HSE06 under pressure (with r2SCAN+rVV10's cells and pressures) gives Tl6SnI10 (P-31c) a dE_g/d ln V of the lowest direct gap (HSE06) of 3.51 eV.